compound; space group; system; method; result; measured
GaCu3; I4/mmm; without spin polarization; r2SCAN meta-GGA; "density 8.91 g/cm³; cohesive energy 3.73 eV/atom; states at Fermi level 0.278 per eV per atom"; -
LaP2 (lanthanum diphosphide); P2_1/c; without spin polarization; r2SCAN+rVV10; "density 4.89 g/cm³; cohesive energy 5.05 eV/atom"; LaP2 (high-temperature LaAs2 type, Cc): density = 4.86 g/cm³ (single crystal)
CaTl2O2; Cm; without spin polarization; r2SCAN meta-GGA; "density 8.72 g/cm³; cohesive energy 3.93 eV/atom; states at Fermi level 0.15 per eV per atom"; -
Pb3ZrO5; P21/c; -; r2SCAN+rVV10; "density 8.54 g/cm³; energy above competing phases 30 meV/atom; cohesive energy 5.37 eV/atom"; -
W2LaN3; C2/m; -; r2SCAN meta-GGA; "density 12.16 g/cm³; energy above competing phases 172 meV/atom; cohesive energy 6.55 eV/atom; states at Fermi level 0.07 per eV per atom"; -
BSe (boron monoselenide); P6_3/mmc; without spin polarization; r2SCAN+rVV10; "density 4.59 g/cm³; cohesive energy 4.71 eV/atom"; -
TiRhCu2O6; P2_1; -; r2SCAN meta-GGA; "density 6.06 g/cm³; energy above competing phases 56 meV/atom; cohesive energy 5.03 eV/atom; states at Fermi level 0.18 per eV per atom"; -
HfMg3O5; P6_3/mmc; -; r2SCAN meta-GGA; "density 4.53 g/cm³; energy above competing phases 298 meV/atom; cohesive energy 5.81 eV/atom"; -